Simulation summary

At the r2SCAN+rVV10 level, the reaction Ga(C2H5)3(g) → Ga(C2H5)2* + C2H5* (dissociative adsorption; Ga(C2H5)2 goes to the Sb atom and C2H5 to the In atom) at two bonded surface atoms (bare In and bare Sb) on adsorbate-free InSb(110) (1.80 nm² supercell) shows a Ga-Sb bond length of the newly formed bond in the product of 2.60 Å and a C-In bond length of the newly formed bond in the product of 2.20 Å.